Calculations on La on Ca's site in CaF2 (space group Fm-3m) with DD-RSH-CAM (remark: this charge state isn't settled) yield a nearest-neighbour distance dNN of La (neighbour: F), charge -3 of 2.52 Å and a La off-site displacement, q = -3 of 0.23 Å.